Crystal; Symmetry; Case; Theory; Remark; Result
Sb₂Te₃; -; Te knock-on, tetradymite structure, PKA bonded to 3 Sb, 140-atom supercell at 0 K, r2SCAN+rVV10 lattice constants, recoil direction [-1 0.34 0.66 -0.45], 100° off the nearest bond direction, impact parameter 1.7 Å to the Te atom 3.5 Å ahead, single trajectory at a PKA energy of 17.2 eV; r2SCAN molecular dynamics; -; "distance between the recoiling atom and its original site 7.4 fs into the recoil 0.38 Å; distance between the recoiling atom and its original site 11.86 fs into the recoil 0.60 Å; distance between the recoiling atom and its original site 16.37 fs into the recoil 0.83 Å; distance between the recoiling atom and its original site 23.24 fs into the recoil 1.16 Å; distance between the recoiling atom and its original site 35.16 fs into the recoil 1.72 Å; distance between the recoiling atom and its original site 51.6 fs into the recoil 2.38 Å"
stack of two identically oriented MgBr₂ monolayers arranged as AbC AbC; -; stacking order: bottom → top, anions: uppercase; DFT (LDA); not checked against measurements; "interlayer separation measured between the facing planes of atoms 3.130 Å; interlayer shear mode frequency in the rigid-layer approximation 15.2 1/cm; out-of-plane rigid-layer mode frequency 31.5 1/cm"
unsupported 6-cation-layer (001) slab cleaved from ferroelectric o-ZrO₂ (Pca21); -; polar c axis, 1×2 cell, 2 OH⁻ on the P+ face and 2 H⁺ on the P− face, 2 La_Zr + 1 V_O per 53 Å² cell, La in the outermost cation layer of the P− face; r2SCAN+rVV10; not checked against measurements; "mean Δ bond vector, doped vs undoped, cation layer 1 from the positive end of the polarization 0.01 Å; mean Δ bond vector, doped vs undoped, cation layer 2 from the positive end of the polarization 0.02 Å; mean Δ bond vector, doped vs undoped, cation layer 3 from the positive end of the polarization 0.04 Å; mean Δ bond vector, doped vs undoped, cation layer 4 from the positive end of the polarization 0.18 Å; mean Δ bond vector, doped vs undoped, cation layer 5 from the positive end of the polarization 0.45 Å; mean Δ bond vector, doped vs undoped, cation layer 6 from the positive end of the polarization 0.96 Å"
theta-Al₂O₃; -; Mg_Al-F_O associate, energetically preferred configuration in each charge state; DFT (r2SCAN); not checked against measurements; "lowest eigenvalue of the elastic dipole tensor in charge state 0 (positive for lattice expansion) 4.8 eV; second-largest principal component of the elastic dipole tensor for charge state 0 (positive if the defect expands the lattice) 7.0 eV; largest eigenvalue of the defect force-dipole tensor at charge 0 (positive when the defect expands the lattice) 9.0 eV"
Sc(MeCp)3 adsorbed on α-cristobalite SiO2(101) with 4.9 single silanols per nm²; -; adsorbed without dissociation, 0.61/nm²; RPBE-D3//r2SCAN+rVV10; "the same calculation in r2SCAN+rVV10 missed its lab check; partly dissociated, with a bond stretched by over 18%"; energy of adsorption, negative when adsorption is favorable -1.11 eV
the reaction MoOBr* → MoBr* + O* on Mo/Si-terminated tetragonal MoSi2(110); -; -; rev-vdW-DF2; "this method missed its lab check; the saddle has no imaginary mode on a rigid slab"; activation energy (E_a) relative to the adsorbed reactant state 1.27 eV
hafnium zirconium oxide HfZrO₄; Pc; Ta_Hf-La_Zr associate, polar orthorhombic phase, Hf and Zr in alternate (001) planes, charge +1, spin 1/2, about C1 symmetry, nucleus: Zr with 7 O at 2.02 to 2.27 Å, 2.12 Å from the atom with the most spin; PBEsol on HSE06 geometries; a lower, rearranged state exists; "e²qQ/h (⁹¹Zr) 40.8 MHz; spin-up minus spin-down electron count in the atom's Voronoi cell -0.009 electrons"
SiMe3Cl adsorbed on Ge(100)-(2×1), with one SH and one H on each dimer, and every SH on the same side of the row; -; adsorbed without dissociation, 0.78/nm²; r2SCAN+rVV10; -; "shortest non-bonded adsorbate Cl to surface H distance 2.77 Å; largest change in silicon-chlorine bond length on adsorption 0.016 Å"
rutile SnO₂; P4₂/mnm; Bi_Sn defect, charge 0, spin 1/2, about D2h symmetry, nucleus: O with 2 Sn at 2.04 Å and 1 Bi at 2.16 Å, 2.16 Å from the atom with the most spin, mean of 2 alike; PBEsol on HSE06 geometries; -; "isotropic hyperfine parameter a for ¹⁷O -69.1 MHz; ¹⁷O anisotropic HFCC A_aniso (A∥ = A_iso + 2A_aniso) -11.3 MHz; C_Q(¹⁷O) 6.55 MHz; spin-up minus spin-down electron count in the atom's Voronoi cell 0.076 electrons"
amorphous 1:2:1 indium-gallium-zinc oxide; -; "13 O atoms (those within 4 Å of the defect) at an O vacancy (charge +2; the missing O was bonded to 2 In, 1 Ga and 1 Zn; nearest metals Ga at 2.1 Å, In at 2.3 Å, Zn at 2.6 Å, In at 3.1 Å and Zn at 3.3 Å)"; DFT (r2SCAN); "not checked against measurements; a learned potential made the glass; without the cell's charged background, about 0.2 eV higher per unit of positive charge"; initial-state contribution to the mean oxygen 1s binding-energy shift from the same atoms in the absence of the defect 0.15 eV
vanadium nitride VN; P6̄m2; Siᵢ defect; DFT (r2SCAN); -; "net Bader charge of silicon 1.82 e; local magnetic moment on Si 0 μB; V_rel 15.0 Å^3; minimum Si-N distance 1.69 Å"
a-In-Ga-O (cation ratio In:Ga = 3:1); -; "O atom (bonded to 2 In and 1 Ga; 2.82 Å from the defect) at interstitial H (charge -1; as H on metal; nearest metals Ga at 1.6 Å, In at 2.3 Å, In at 3.0 Å, Ga at 3.4 Å and In at 3.5 Å)"; DFT (r2SCAN); "not checked against measurements; a learned potential made the glass; usually not the lowest form at this charge; includes a lasting rearrangement of the glass; without the cell's charged background, about 0.2 eV higher per unit of positive charge; with the core hole its sign may differ"; "O 1s binding energy shift without final-state effects, relative to the O average in the defect-free film -0.30 eV; initial-state oxygen 1s core-electron binding energy minus that of the same atom without the defect 0.01 eV"